{"compound": "polar orthorhombic hafnia", "space_group": "Pca21, orthorhombic", "system": "Sc(Hf)-V(O) pair, charge +2, spin 1/2, on the O site with 3 Hf at a mean 2.10 Å, about C1 symmetry, nucleus: Hf with 7 O at 2.03 to 2.24 Å, 2.24 Å from the atom with the most spin", "method": "DD-PBE0 on HSE06 geometries", "remark": "the electron may be partly the host's own; the isotropic part lacks core polarization", "isotropic component of the ¹⁷⁷Hf hyperfine tensor [MHz]": -15.4, "dipolar ¹⁷⁷Hf hyperfine coupling constant T (A∥ = a_iso + 2T) [MHz]": -0.63}
{"compound": "wurtzite AlN", "space_group": "P63mc", "system": "Hf on Al's site next to Si on Al's site, charge +1, spin 1/2, about C1 symmetry, nucleus: Hf with 5 N at 2.02 to 2.76 Å, part of the defect and with the most spin", "method": "DD-PBE0 on HSE06 geometries", "remark": "hardly checked against measurements for such a metal; sensitive to the k-mesh; rough, as it's sensitive to the k-mesh; the orbital term is left out, and may be large; the isotropic part lacks core polarization", "isotropic component of the ¹⁷⁷Hf hyperfine tensor [MHz]": 6.91, "dipolar ¹⁷⁷Hf hyperfine coupling constant T (A∥ = a_iso + 2T) [MHz]": -7.81}
{"compound": "HfSiO4", "space_group": "I41/amd", "system": "P on Si's site next to P on Si's site, charge +1, spin 1/2, about C1 symmetry, nucleus: Hf with 8 O at 2.10 to 2.37 Å, 3.52 Å from the atom with the most spin", "method": "PBEsol on HSE06 geometries", "remark": "this charge is never the stable one; the isotropic part lacks core polarization", "isotropic component of the ¹⁷⁷Hf hyperfine tensor [MHz]": -5.98, "dipolar ¹⁷⁷Hf hyperfine coupling constant T (A∥ = a_iso + 2T) [MHz]": 0.60}
{"compound": "HZO (HfZrO4)", "space_group": "Pc, monoclinic", "system": "C(O)-C(O) pair, polar orthorhombic phase, Hf and Zr in alternate (001) planes, charge +1, spin 1/2, on the O site with 2 Hf and 2 Zr at a mean 2.19 Å and the O site with 2 Hf and 2 Zr at a mean 2.19 Å, about C1 symmetry, nucleus: Hf with 7 O at 2.05 to 2.26 Å, 4.72 Å from the atom with the most spin", "method": "HSE06", "remark": "hardly checked against measurements for such a metal; this charge is never the stable one; the isotropic part lacks core polarization", "isotropic component of the ¹⁷⁷Hf hyperfine tensor [MHz]": 10.2, "dipolar ¹⁷⁷Hf hyperfine coupling constant T (A∥ = a_iso + 2T) [MHz]": 0.70}